Simulation summary

MnFe3Ni12 [P4/mmm, tetragonal]
functional: DFT (r2SCAN)
average volume per atom: 11 A^3/atom

Fe5CoNi2 [I4/mmm, tetragonal], +2% biaxial strain in the (001) plane, other dimensions held
functional: MACE-MPA-0 (machine-learned potential)
E(ε) − E(0): 8.975 meV per atom
mean in-plane stress (negative in compression): 5.970 GPa

Co2Sn3Pb [Fmm2, orthorhombic]
functional: DFT (r2SCAN)
Debye temperature derived from elastic moduli: 285.7 K

VHf2Se6 [P-31m, trigonal]
functional: rVV10
lowest zone-centre optic mode frequency (negative when imaginary): 57.04 cm⁻¹